{"compound": "Cu6HfZr", "space_group": "Pmm2", "system": "Fe on the Cu site (site 3 of 4), 1 of 24 replaced", "method": "DFT (r2SCAN)", "lattice constant a [Å]": 4.397, "lattice constant b [Å]": 5.588, "lattice constant c [Å]": 4.553, "mean distance from the doped site to its 12 nearest neighbours [Å]": 2.677, "change in volume per atom [%]": -0.344}
{"compound": "CaGeLi2", "space_group": "Fm-3m", "system": "Cd on the Li site, 1 of 32 replaced", "method": "hybrid DFT (HSE06)", "remark": "doubtful: it includes the strain energy of another functional's geometry", "substitution energy [eV]": 1.42}